| formula | space group | case | functional | strain normal to the (001) plane [%] |
|---|---|---|---|---|
| CoNi2Ge6 | I4/mmm | -1% biaxial strain in the (001) plane | PBE | 1.233 |